Simulation summary

crystal  system  theory  result
Cl/Si(111) with one Cl atop every surface Si atom  recoil ejection of Si from the surface, kick along the outward normal to the Si atom, which has 4 Si-Si bonds to the surface and lies 2.83 Å below the highest atom, 1.15 nm² cell at 0 K, one trajectory after a recoil of 14.1 eV  r2SCAN molecular dynamics  instantaneous restoring force experienced by Si at time 5.56 fs 3.52 eV/Å; instantaneous restoring force experienced by Si at time 11.5 fs 3.23 eV/Å; instantaneous restoring force experienced by Si at time 16.82 fs 4.06 eV/Å; instantaneous restoring force experienced by Si at time 23.93 fs 4.05 eV/Å; instantaneous restoring force experienced by Si at time 32.14 fs 2.00 eV/Å; instantaneous restoring force experienced by Si at time 39.62 fs 0.94 eV/Å
bare NiSi(010), in the setting Pnma, whose b is the shortest axis  recoil ejection of Si from the surface, kick 25° from the outward normal at a random open azimuth to the Si atom, which has 4 Si-Ni and 1 Si-Si bonds to the surface and lies 0.01 Å below the highest atom, 1.13 nm² cell at 0 K, one trajectory after a recoil of 9.137 eV  r2SCAN molecular dynamics  instantaneous restoring force experienced by Si at time 8.03 fs 1.33 eV/Å; instantaneous restoring force experienced by Si at time 15.21 fs 1.85 eV/Å; instantaneous restoring force experienced by Si at time 22.84 fs 2.44 eV/Å; instantaneous restoring force experienced by Si at time 31.05 fs 2.73 eV/Å; instantaneous restoring force experienced by Si at time 41.58 fs 2.17 eV/Å; instantaneous restoring force experienced by Si at time 54.81 fs 1.57 eV/Å